DFT results

Crystal; System; Functional; Remark; Initial-state O 1s core-level shift (CLS) from the mean O binding energy in the defect-free film [eV]; O 1s binding energy shift in the initial-state approximation, relative to the same atom without the defect [eV]
a-InGaZnO4 (cooling rate 270 K/ps); "O atom (bonded to 1 In, 1 Ga and 2 Zn; 2.71 Å from the defect) at an O vacancy (charge 0; the missing O was bonded to 1 In, 1 Ga and 2 Zn; nearest metals Ga at 1.7 Å, In at 1.8 Å, Zn at 2.5 Å, Zn at 2.6 Å and Ga at 3.4 Å)"; r2SCAN; "not checked against measurements; a learned potential made the glass; with the core hole its sign may differ"; 0.90; 0.06